Task: estimate the HSE06 + one-dimensional multiphonon theory result for an interstitial rhenium atom (Reᵢ) in diamond cubic Si (μ_tot(q = +1) = 0 μB, μ_tot(q = 0) = 1 μB) (remark: from an extrapolated curve; other routes probably dominate; such values missed their lab check badly, and real capture can be far faster).
Answer: σ_n(T = 300 K) for direct multiphonon capture of an electron at a defect of charge +1 3.4e-22 cm², σ_n(T = 150 K) for direct multiphonon capture of an electron at a defect of charge +1 4.7e-23 cm², σ_n(T = 450 K) for direct multiphonon capture of an electron at a defect of charge +1 2.3e-21 cm², electron trapping coefficient at room temperature via direct multiphonon emission, trap charge state +1 prior to capture 7e-15 cm³/s and E_σ for electron capture near 300 K, initial charge state q = +1 0.11 eV